When ThB2O5 (space group C2/c) is calculated with r²SCAN0, the calculated E_g is 8.0 eV.

We ran DFT-HSE06 on NbO(PO4) (space group P212121) and found that its calculated E_g is 4.1 eV.

When Ba2Sc2O5 (space group Pbam) is calculated with DFT-HSE06, the calculated E_g is 4.2 eV.

When BaRh2Sb2 (space group P4/nmm) is calculated with r²SCAN+rVV10, the calculated E_g is 0.0 eV.

We ran DFT-HSE06 on Sr11P6O2 (space group Ibam) and found that its calculated E_g is 2.2 eV.

When defect chalcopyrite CdAl2Te4 (space group I-4) is calculated with r²SCAN+rVV10, the calculated E_g is 2.2 eV.

We ran DFT-HSE06 on aluminate sodalite Ca4Al6O12S and found that its calculated E_g is 5.0 eV.

When Ru2Nb3O10 (space group P42/mnm) is calculated with DFT-r2SCAN, the calculated E_g is 0.0 eV.

We ran DFT-r2SCAN on Mg5Zn4O9 (space group P-3m1) and found that its calculated E_g is 3.5 eV.

When LaIr2Ga3 (space group P6/mmm) is calculated with DFT-r2SCAN, the calculated E_g is 0.0 eV.

When Ba3Pd(PF6)8 (space group Amm2) is calculated with HSE06+D3, the calculated E_g is 3.5 eV.

When InSe (layered) is measured, the band gap is 1.29 eV (indirect). We ran HSE06 with spin-orbit coupling on InSe (space group C2/m) and found that its calculated E_g is 1.4 eV.